Computed values

- C1 Hf1 N1 Ti1 [P4/mmm], biaxially strained by +0.5% in the ordered crystal's own (001) plane: GGA-PBE unit-cell edge length a 3.153 Å, lattice parameter c 4.494 Å
- Hf1 Nb1 Te4 [P-6m2], neutral copper in an interstitial position, calculated in a cell of 24 atoms: rev-vdW-DF2 maximum change in position of a host atom 0.184 Å